Simulation summary

With DFT-PBEsol, we obtain for HfY5N6 in C2/m a D(E) averaged from about 0.4 eV below to about 0.4 eV above E_F of 0.122 states/eV per atom, a G_H of 140.5 GPa, a Hill Young's modulus E_H of 337.6 GPa, a Poisson's ratio (Voigt–Reuss–Hill average) of 0.201, a longitudinal sound speed in the polycrystalline material of 7.248 km s⁻¹ and a transverse acoustic velocity v_T in polycrystalline form of 4.433 km s⁻¹. With hybrid DFT (HSE06), we obtain for Pt2TiNbS8 in C2/m (remark: doubtful: it includes the strain energy of another functional's geometry) a heat of formation of -0.85 eV per atom. Calculations on C2H9N11O8 in C2/c (at a pressure of 1.5 GPa) with r2SCAN+D3(BJ) yield a volumetric strain of -5.294 %. Calculations on Hf5S6Te4 in P3m1 (+2.25% equibiaxial strain in (0001)) with rev-vdW-DF2 yield a D(E) averaged from about 0.4 eV below to about 0.4 eV above E_F of 0.264 states/eV per atom, an E_strain of 8.631 meV per atom and a mean in-plane stress (negative in compression) of 2.547 GPa. With r2SCAN+D3(BJ), we obtain for SrCl2 in P-3m1 an energy per atom referenced to the P63/mmc structure of -51.34 meV per atom. Calculations on AlNb5C2 in P-6m2 with DFT (r2SCAN) yield a mass per unit volume of 7.163 g/cm3, an average distance from each atom to its closest neighbor of 2.375 Å, a lattice constant a of 3.082 Å, a unit-cell parameter c of 14.52 Å and an average distance from the Nb site to its first coordination shell of 2.628 Å. Calculations on Zn3Mg3Se4Te2 in P3m1 with PET-OMAD-S+D3(BJ) (machine-learned potential) yield a lowest optical phonon frequency at Γ (imaginary shown as negative) of 17.78 cm-1. With DFT (r2SCAN), we obtain for PbMgLa2O5 in Immm an average electron effective mass of 0.47 m₀.